Simulation summary

With r²SCAN, we obtain for KCuO2 (100) [Cmcm, orthorhombic] an E_surf of 0.30 J/m2.
With r²SCAN, we obtain for Tc3Co (20-21) [P63/mmc, hexagonal] an E_surf of 3.01 J/m2.
Calculations on HfZr2C2 (131) [C2/c, monoclinic] with r²SCAN yield an E_surf of 1.90 J/m2.
With r2SCAN+rVV10, we obtain for the (100) surface of Eu11Zn6Sb12 [C2/m] an E_surf of 0.73 J/m2.
Calculations on the (001) surface of ZrCuCd [P4/nmm] with r²SCAN yield an E_surf of 0.85 J/m2.
Calculations on Fe3CoGa (0001) [R-3m, rhombohedral] with r²SCAN yield an E_surf of 2.33 J/m2.
Calculations on Pd2AuTe6 (2-1-11) [P-31m, trigonal] with r2SCAN+rVV10 yield an E_surf of 0.46 J/m2.
Calculations on the (001) surface of Ti4TaN4 [I4/m] with r²SCAN yield an E_surf of 1.65 J/m2.
Calculations on Ho2In (11-24) [P63/mmc, hexagonal] with r²SCAN (remark: perhaps lowered by a distortion) yield an E_surf of 1.09 J/m2.
Calculations on the (20-21) surface of YGa3 [P63/mmc] with r2SCAN+rVV10 yield an E_surf of 1.22 J/m2.
Calculations on Sr16Co7ScNb8O48 (100) [Fm-3m, cubic] (non-spin-polarized) with r2SCAN+U yield an E_surf of 1.32 J/m2.
Calculations on SrMg8Cd7Te4Se12 (12-1) [P1, triclinic] with r²SCAN yield an E_surf of 0.40 J/m2.